1. Pd2Mg4Sr in P42/mnm, no. 136: r2SCAN calculated band gap 0.00 eV
2. SnMgI4 in C2/m, no. 12: HSE06 calculated band gap 2.64 eV
3. Sr6As2PCl3 in C2/m, no. 12: HSE06 calculated band gap 2.05 eV
4. Ni2CoY in R-3m, no. 166: r2SCAN calculated band gap 0.00 eV